Calculated properties

Crystal; Functional; Remark; Ideal work of separation (W_sep) [J/m2]
orthorhombic NiSi (001) on top of antiperovskite Na3OCl (100); r2SCAN+rVV10; this method failed a lab check: work of separation; 2.01